{"compound": "Ga2Te5", "space_group": "I4/m", "method": "PBEsol", "K_0 [GPa]": 23}
{"compound": "Pb3SrO4", "space_group": "Pm-3m", "method": "r²SCAN", "volume per atom [Å^3/atom]": 17.6}
{"compound": "Nb3Ta4", "space_group": "#166", "method": "HSE06", "N(E) within ~0.2 eV of E_F [states/eV per atom]": 1.123}
{"compound": "La3Y3Hg3Mg2Al", "space_group": "Imm2", "method": "MACE-MPA-0 (machine-learned potential)", "Hill-averaged shear modulus G_H [GPa]": 18.25, "Hill-averaged Young's modulus [GPa]": 48.50, "Poisson's ratio (Voigt–Reuss–Hill average)": 0.328, "isotropic aggregate V_P [km/s]": 3.264, "transverse sound velocity v_t of the polycrystalline aggregate [km/s]": 1.650, "θ_D from the mean sound velocity [K]": 181.2}
{"compound": "TiCu2Zn", "space_group": "Fm-3m", "method": "LDA", "K_0 [GPa]": 166}
{"compound": "AgGa3Sc2", "space_group": "#156", "method": "PBEsol", "N(E) within ~0.2 eV of E_F [states/eV per atom]": 0.317, "Hill-averaged shear modulus G_H [GPa]": 55.45, "Hill-averaged Young's modulus [GPa]": 138.2, "C11 [GPa]": 174.8, "C12 [GPa]": 80.48, "C13 [GPa]": 47.75}
{"compound": "Sn2GeSi5", "space_group": "Cmm2", "method": "r²SCAN+SOC", "volume per atom [Å^3/atom]": 23.7}
{"compound": "S2Sb2Te", "space_group": "#160", "method": "vdW-DF2", "calculated bandgap energy [eV]": 0.67}
{"compound": "Ta2Si", "space_group": "I4/mcm", "system": "-3% biaxial strain in the (001) plane", "method": "r²SCAN", "volume per atom [Å^3/atom]": 15.5}
{"compound": "Ag2S4W", "space_group": "#121", "method": "r²SCAN+rVV10", "ΔE_f [eV per atom]": -0.41}
{"compound": "Al2GaIn3N6", "space_group": "#156", "system": "-1.2% (0001) biaxial strain", "method": "AM05", "strain energy per atom [meV per atom]": 3.806, "mean in-plane stress (negative in compression) [GPa]": -3.866}
{"compound": "BaCaO6SrW", "space_group": "#8", "method": "HSE06", "calculated bandgap energy [eV]": 4.56}